NH2-terminated α-cristobalite SiO2(101) at 4.9 NH2 nm⁻², etch step (*O)SiF3 + HF(g) → *OH + SiF4(g) (HF breaking the last Si-O back bond; once the site has reacted with 2 HF), 1.63 nm² supercell by r2SCAN+rVV10 (remark: the surface is metastable, as it has a lower form) => new O-H bond length in the product 0.97 Å